{"compound": "I2P2SiTi", "space_group": "Pm", "system": "under an applied pressure of 0.5 GPa", "method": "rev-vdW-DF2", "V/N [A^3/atom]": 24.9}
{"compound": "MoS6W", "space_group": "P4/mmm", "method": "PET-OMAD-S (machine-learned potential)", "lowest ω_opt(Γ) (< 0 if imaginary) [1/cm]": -96.94}